Computed values

## Ge1 O4 W1 [Pna2₁, no. 33]
r²SCANh, of the electrons alone, at long wavelengths results
refr. index: 2.381
optical anisotropy Δn: 0.195